Computed values

| formula | symmetry | method | result |
|---|---|---|---|
| Ge4 La2 Pt3 Sc1 | P-4m2, no. 115 | r²SCAN | Pt–Ge nearest-neighbor distance 2.51 Å; Sc–Ge nearest-neighbor distance 2.70 Å; La–Ge nearest-neighbor distance 3.29 Å |
| Ca3 Cu2 Sb4 Zn2 | P-3m1, no. 164 | r²SCAN | bulk modulus 54 GPa |
| Co1 Fe1 Ga2 Hf2 Ir2 | P-4m2, no. 115 | r²SCAN | cell volume per atom 14.8 Å³/atom |
| Ga1 Hf4 N2 Sn1 | P-6m2, no. 187 | r²SCAN | Re εr at 633 nm wavelength 2.9; ε2 at 633 nm 19 |
| Cl4 K2 Np1 O2 | C2/m, no. 12 | r2SCAN+rVV10 | theoretical band gap 1.27 eV |
| S4 V5 | I4/m, no. 87 | r²SCAN | resistivity–mean free path product along the worst axis 94.2 ×10⁻¹⁶ Ω m² |
| Ag1 Au2 Ge1 Sr1 | Imm2, no. 44 | r²SCAN | plasma energy ħω_p 4.84 eV; rms Fermi velocity ⟨v_F²⟩^(1/2) 7.03 ×10⁵ m/s; product of resistivity and mean free path 15.6 ×10⁻¹⁶ Ω m²; minimum plasma frequency 4.48 eV; maximum plasma frequency 5.13 eV; figure of merit ρλ along the optimal transport axis 14.5 ×10⁻¹⁶ Ω m² |
| Li2 S4 Sc1 Y1 | P2/m, no. 10 | r2SCAN shifted to the HSE06 gap | theoretical blueshift of the absorption onset from the bandgap 1.04 eV; optical absorption edge at 10 μm⁻¹ (direct transitions only) 3.82 eV; α at 589 nm (direct transitions only) 0.00 per μm; ideal solar cell efficiency for a 0.5 μm thick absorber with direct absorption only 1.5 % |
| Pu2 S6 Tl2 U1 | C2/m, no. 12 | r2SCAN+rVV10 | magnitude of the U spin magnetic moment with spin-orbit coupling 1.80 μB; magnitude of the Pu spin magnetic moment with spin-orbit coupling 4.53 μB; net spin moment μS from a spin-orbit calculation 11.59 μB per formula unit |
| Al9 La2 Pd3 | Cmcm, no. 63 | r²SCAN | ratio of absorption cross-section to particle volume for a small sphere suspended in water at wavelengths of 400 to 700 nm 11 μm²/μm³; ratio of absorption cross-section to particle volume for a small sphere suspended in water at wavelengths of 700 to 1350 nm 3.3 μm²/μm³ |
| FeSi-type ZrSb | - | r²SCAN | interband part of Im ε(ω) at a photon energy of 0.5 eV 22; interband part of Im ε(ω) at a photon energy of 0.75 eV 15; interband part of Im ε(ω) at a photon energy of 1 eV 17; interband part of Im ε(ω) at a photon energy of 1.25 eV 19; interband part of Im ε(ω) at a photon energy of 1.5 eV 19; interband part of Im ε(ω) at a photon energy of 2 eV 17 |
| CsPuTaO6 | Imma | r2SCAN+U | magnetic moment 0.00 Bohr magnetons per atom |